Computed values

tetragonal RbAlS$_{2}$ (space group #140)
functional: r2SCAN+rVV10
volume: 24.4 Å³/atom

trigonal LiSi$_{7}$S (space group #164)
functional: r2SCAN+rVV10, without spin-orbit coupling
electron effective mass: 0.37 m_e

orthorhombic NbCO$_{4}$ (space group #35)
functional: DFT-PBE
density: 2.94 g/cm³
energy above competing phases: 50 meV/atom
cohesive energy: 6.57 eV/atom

Ca6SiN2Se (space group P4/mmm)
functional: a calculation of effective masses (r2SCAN on HSE06's structure, without spin-orbit coupling)
hole mass in the lightest direction: 0.31 mₑ
hole mass in the heaviest direction: 1.52 mₑ
holes' distance to the next band at their edge: 0.00 eV
electrons' least distance to the next band, among the states near their edge: 0.02 eV
holes' least distance to the next band, among the states near their edge: 0.00 eV
mean mass of the heavier carrier in r2SCAN: 0.42 mₑ

PtO2 (space group R-3m)
functional: r2SCAN+rVV10, averaged at 300 K
mean hole mass: 3.188 mₑ

Sr2TiGeO6 (space group P4/mmm)
functional: DFT-r2SCAN
volume: 11.4 Å³/atom

Fr2PoO3 (space group P21/c)
functional: DFT-r2SCAN
density: 7.20 g/cm³
energy above competing phases: -86 meV/atom

tetragonal LiBiOI$_{2}$ (space group #129)
functional: rev-vdW-DF2
magnetic moment: 0.00 μB/atom

orthorhombic GaSn$_{2}$Br$_{5}$ (space group #60)
functional: r2SCAN+rVV10
volume: 29.8 Å³/atom

orthorhombic LaCu$_{4}$PO (space group #63)
functional: r2SCAN+rVV10
density: 7.17 g/cm³
energy above competing phases: 1 meV/atom
cohesive energy: 5.03 eV/atom
states at Fermi level: 0.21 per eV per atom

Hg2Pt3O8 (space group C2/m), temperature: 300
functional: Boltzmann equation in PET-MAD, on a structure that the potential relaxed and DFT didn't
mean lattice thermal conductivity at 300 K by the Boltzmann equation in a learned potential: 5.86 W/(m K)
lattice thermal conductivity in its best direction at 300 K by the Boltzmann equation in a learned potential: 7.75 W/(m K)
lattice thermal conductivity in its worst direction at 300 K by the Boltzmann equation in a learned potential: 3.17 W/(m K)
ratio of the best direction's lattice thermal conductivity to the worst's at 300 K by the Boltzmann equation in a learned potential: 2.44
mean lattice thermal conductivity with one isotope of each element at 300 K by the Boltzmann equation in a learned potential: 5.89 W/(m K)
mean width of the phonons, as a share of their frequency, at 300 K by the Boltzmann equation in a learned potential: 1.1 %

La6B2N7 (space group C2/m)
functional: r2SCAN+rVV10
spin polarisation of the current, negative for the minority spin: 0.0 %
root-mean-square Fermi velocity: 3.99 10⁵ m/s
lowest plasma frequency of any direction: 0.59 eV
resistivity times mean free path: 92.0 10⁻¹⁶ Ω m²
resistivity times mean free path, along the best axis: 40.3 10⁻¹⁶ Ω m²
resistivity times mean free path, along the worst axis: 466.4 10⁻¹⁶ Ω m²

trigonal RbNaSO$_{3}$ (space group #164)
functional: r2SCAN+rVV10
calculated band gap: 5.11 eV

trigonal Tl$_{2}$LaTe$_{3}$ (space group #164)
functional: r2SCAN+rVV10
density: 7.20 g/cm³
energy above competing phases: 92 meV/atom
cohesive energy: 3.65 eV/atom
states at Fermi level: 0.46 per eV per atom

IrCuBe2 (space group Fm-3m)
functional: DFT-PBEsol
magnetic moment: 0.00 μB/atom

InGa2Se3 (space group C2/m)
functional: rev-vdW-DF2
density: 5.08 g/cm³
energy above competing phases: 11 meV/atom

orthorhombic BiBrCl$_{2}$ (space group #63)
functional: r2SCAN+D4
formation energy: -1.00 eV/atom

ilmenite-type cadmium metagermanate, carriers: electrons
functional: a model fitted to full electron-phonon transport (PBEsol, on bands fitted to HSE06's)
best power factor with electrons, as a mean over directions, by a model fitted to full matrix elements: 4.2 μW/(cm K²)

PdAu2Hg (space group P4/mmm)
functional: DFT-r2SCAN
density: 16.61 g/cm³
energy above competing phases: -14 meV/atom
cohesive energy: 2.98 eV/atom
states at Fermi level: 0.23 per eV per atom

YSnSbO6 (space group P321)
functional: DFT-r2SCAN
volume: 12.5 Å³/atom

NdLuO2Br2 (space group P4/nmm)
functional: DFT-r2SCAN
remark: 4f levels left out
calculated least direct gap: 4.53 eV

orthorhombic KTiO$_{2}$F (space group #51)
functional: the Bethe-Salpeter equation (on r2SCAN's bands)
binding energy of the lowest singlet exciton by the Bethe-Salpeter equation: 0.784 eV
height of the first bright exciton above the lowest singlet: 503 meV
separation of the lowest singlet from the first that isn't dark: 46 meV
total oscillator strength of the first bright exciton: 1.63 per nm³
best-polarised oscillator strength of the first bright exciton: 4.9 per nm³
height of the lowest singlet exciton above the lowest triplet: 5.5 meV

trigonal ordered K$_{0.5}$NaLi$_{0.5}$SO$_{4}$ (space group #147)
functional: DFT-r2SCAN
static dielectric constant: 7.8

rhombohedral InSbSi$_{2}$Te$_{6}$ (space group #146)
functional: r2SCAN+rVV10
density-of-states mass of the electrons: 1.13 mₑ
electron mass in the lightest direction: 0.26 mₑ
electron mass in the heaviest direction: 0.88 mₑ
electrons' distance to the next band at their edge: 1.16 eV
density-of-states mass of the holes: 2.90 mₑ
hole mass in the lightest direction: 0.64 mₑ

hexagonal Rb$_{2}$NaAs (space group #194)
functional: r2SCAN+rVV10
calculated Kane energy of the transition across the least direct gap: 0.00 eV
calculated height of the onset of absorption above the band gap: 0.28 eV

triclinic NbP$_{3}$O$_{10}$ (space group #1)
functional: r2SCAN, of the electrons alone, at long wavelengths
refractive index: 1.558
birefringence: 0.107

MgIr2 (space group P63/mmc)
functional: DFT-r2SCAN
width of the hyperbolic range of photon energy: 0.00 eV
chroma C*: 3
lightness L*: 84
redness a*: -3
yellowness b*: 0.00
least plasma energy over polarisations: 4.13 eV

delafossite copper gallium oxide
functional: DFT-r2SCAN
electron effective mass: 0.50 m_e

NaPaXe2Br6 (space group Fm-3m)
functional: r2SCAN+rVV10
calculated band gap: 2.25 eV

NaZrO(PO4) (space group C2/c)
functional: DFT-r2SCAN
magnetic moment: 0.00 μB/atom

ZrCu (space group Pm-3m), temperature: 1200
functional: PET-OMat, by classical dynamics at 300 K
linear thermal expansion at 300 K in dynamics under a universal potential: 12.4 10⁻⁶/K

cubic Mg$_{3}$Sb (space group #221)
functional: DFT-r2SCAN
volume: 22.4 Å³/atom